{"compound": "YAgS2", "space_group": "#5", "system": "(100) face, 6.6 Å thick film", "method": "TASK", "ionization energy [eV]": 5.98}
{"compound": "Te2SeO7", "system": "Bi_Te in a sheet, 1 in every 8 substituted", "method": "HISS", "ionization energy [eV]": 9.37}
{"compound": "BeTl2SiTe4", "space_group": "I-42m", "system": "(100) surface, 12.5 Å film", "method": "PBEsol", "ionization energy [eV]": 5.28}
{"compound": "ordered Rb0.2K0.8F", "system": "film, in (110) orientation,, approximately 11 Å thick, {321} in cubic notation, with thallium replacing the outermost potassium", "method": "LDA", "ionization energy [eV]": 6.50}
{"compound": "Cs3AgF4", "space_group": "#71", "system": "(100) face, 4.0 Å thick film", "method": "WC", "ionization energy [eV]": 2.89}
{"compound": "copper indium sulfide (CuInS2)", "space_group": "#33", "system": "(010) face, 3.9 Å thick film", "method": "HSE06", "ionization energy [eV]": 5.91, "experiment": "CuInS2 (I-42d): ionisation energy = 5.05 eV"}
{"compound": "scandium oxybromide (ScOBr)", "system": "V_O[0] in a sheet, supercell size: 24 atoms", "method": "PBEsol", "ionization energy [eV]": 5.17}
{"compound": "Rb2YScS4", "system": "film, in (11-20) orientation,, ~8 Å thick, outermost Rb replaced by Na", "method": "LDA", "ionization energy [eV]": 4.61}
{"compound": "Ga2Al3N5", "space_group": "I4/mmm", "system": "(001) surface, 10.3 Å film", "method": "HSE06", "ionization energy [eV]": 5.56}
{"compound": "ordered Sn0.5Ge0.5Bi2Te4", "system": "atomically thin sheet", "method": "PBEsol", "ionization energy [eV]": 4.93}
{"compound": "CdGe2O5", "space_group": "#2", "system": "(100) face, 9.7 Å thick film", "method": "HSEsol", "ionization energy [eV]": 7.98}
{"compound": "In3GaSe4", "system": "sheet", "method": "vdW-DF-cx", "remark": "doubtful", "ionization energy [eV]": 6.04}
{"compound": "NaLiSeO4", "space_group": "#82", "system": "(100) face, 7.9 Å thick film", "method": "PBEsol", "ionization energy [eV]": 7.51}
{"compound": "ordered Hg0.25Zn0.75S0.75Te0.25", "space_group": "#156", "system": "(11-20) face, 4.0 Å thick film", "method": "PBEsol", "ionization energy [eV]": 5.94}
{"compound": "K2SCl4Br2", "space_group": "#87", "system": "(101) face, 5.7 Å thick film", "method": "PBEsol+D3(BJ)", "ionization energy [eV]": 6.48}
{"compound": "Ga2NP", "system": "(110) film, about 9 Å thick (on the ordered crystal's own axes)", "method": "LDA", "ionization energy [eV]": 5.58}